Calculated properties

Task: estimate the PBEsol result for Ru2Ni (C2/m).
Answer: E_f 0.09 eV per atom

Task: estimate the r²SCAN+rVV10 result for monoclinic WV3SeTe7 (Pm) (+0.5% biaxial strain in the (001) plane).
Answer: mean atomic volume 24.3 Å³/atom

Task: estimate the PBEsol result for WP (P-6m2).
Answer: DOS within ~0.2 eV of EF 0.379 states/eV per atom and mean carrier speed at the Fermi energy 6.871 10⁵ m/s

Task: estimate the PBEsol result for rhombohedral ordered Sn0.2Si0.8 (R3m) (+2.4% biaxial strain in the (0001) plane).
Answer: mean atomic volume 23.5 Å³/atom